First-principles data

r2SCAN gives FeRu3Si4 (R-3m, No. 166) a phonon-limited resistivity at 300 K along the best direction in r2SCAN of 4.89 μΩ cm, a ratio of the highest to the lowest resistivity by direction in r2SCAN of 1.27, a phonon-limited resistivity at 77 K by Ziman's formula in r2SCAN of 0.71 μΩ cm, a rise of the phonon-limited resistivity with temperature at 300 K in r2SCAN of 0.387 % per K, a Drude lifetime of the electrons at 300 K in r2SCAN of 40.4 fs and a plasma energy in r2SCAN of 4.80 eV.

r2SCAN predicts that Sr2Rh (I4/m, No. 87) has a net magnetic moment of 0.0 μB per atom.